DFT results

According to HSE06, the N–Zn complex (N_O–Zn_Sn) in rutile SnO₂ (in its lowest form at each charge) (remark: the supercell may bias an open shell's anisotropy; not checked against measurements) has a formation energy change ΔE_form at the VBM for defect charge +2 and a -1.5% hydrostatic change in cell volume of 115 meV, a formation energy change ΔE_form at the VBM for defect charge +2 and a +1.5% hydrostatic change in cell volume of -132 meV, an E_form(ε_biax = -2%) − E_form(ε_biax = 0), (001) plane, q = +2, EF = EV of 166 meV, an E_form(ε_biax = +2%) − E_form(ε_biax = 0), (001) plane, q = +2, EF = EV of -277 meV, a formation energy at -1% strain under [100] uniaxial stress relative to the unstrained crystal, charge state +2, energetically most favourable orientation, Fermi level at the valence band maximum of 4 meV and a formation energy at +1% strain under [100] uniaxial stress relative to the unstrained crystal, charge state +2, energetically most favourable orientation, Fermi level at the valence band maximum of -44 meV.

According to HSE06, F on N's site next to S on N's site in wurtzite GaN in P63mc (in its lowest form at each charge) (remark: not checked against measurements) has a formation energy change ΔE_form at the VBM for defect charge +1 and a -1.5% hydrostatic change in cell volume of 348 meV, a formation energy change ΔE_form at the VBM for defect charge +1 and a +1.5% hydrostatic change in cell volume of -342 meV, an E_form(ε_biax = -2%) − E_form(ε_biax = 0), (001) plane, q = +1, EF = EV of 617 meV, an E_form(ε_biax = +2%) − E_form(ε_biax = 0), (001) plane, q = +1, EF = EV of -536 meV, a formation energy at -1% strain under [100] uniaxial stress relative to the unstrained crystal, charge state +1, energetically most favourable orientation, Fermi level at the valence band maximum of 54 meV and a formation energy at +1% strain under [100] uniaxial stress relative to the unstrained crystal, charge state +1, energetically most favourable orientation, Fermi level at the valence band maximum of -144 meV.

According to HSE06, the Hf–Y complex (Hf_La–Y_La) in hexagonal La₂O₃ in #164 (in its lowest form at each charge) (remark: not checked against measurements) has a formation energy change ΔE_form at the VBM for defect charge +1 and a -1.5% hydrostatic change in cell volume of -104 meV, a formation energy change ΔE_form at the VBM for defect charge +1 and a +1.5% hydrostatic change in cell volume of 83 meV, an E_form(ε_biax = -2%) − E_form(ε_biax = 0), (001) plane, q = +1, EF = EV of -425 meV, an E_form(ε_biax = +2%) − E_form(ε_biax = 0), (001) plane, q = +1, EF = EV of 365 meV, a formation energy at -1% strain under [100] uniaxial stress relative to the unstrained crystal, charge state +1, energetically most favourable orientation, Fermi level at the valence band maximum of -16 meV and a formation energy at +1% strain under [100] uniaxial stress relative to the unstrained crystal, charge state +1, energetically most favourable orientation, Fermi level at the valence band maximum of 30 meV.

According to HSE06, the N–Y complex (N_O–Y_Hf) in baddeleyite-type HfO₂ (in its lowest form at each charge) (remark: not checked against measurements) has a formation energy change ΔE_form at the VBM for defect charge +4 and a -1.5% hydrostatic change in cell volume of 320 meV, a formation energy change ΔE_form at the VBM for defect charge +4 and a +1.5% hydrostatic change in cell volume of -366 meV, an E_form(ε_biax = -2%) − E_form(ε_biax = 0), (001) plane, q = +4, EF = EV of 139 meV, an E_form(ε_biax = +2%) − E_form(ε_biax = 0), (001) plane, q = +4, EF = EV of -497 meV, a formation energy change ΔE_form at the VBM for defect charge +4 (uniaxial stress ∥ [100], -1% strain) of 40 meV and a formation energy change ΔE_form at the VBM for defect charge +4 (uniaxial stress ∥ [100], +1% strain) of -57 meV.